[PBE+D3] In3GaTeSe3 (space group Cm) (remark: doubtful: it includes the strain energy of another functional's geometry): E_form = -0.5 eV per atom
[PBEsol] Tl2Ga2Te3Se (space group Fmm2): mass per unit volume = 7.340 g/cm³, mean NN distance = 2.744 Å, unit-cell edge length a = 6.665 Å, b = 11.64 Å, lattice parameter c = 11.79 Å, average distance d_avg from Te to the 2 nearest atoms = 2.652 Å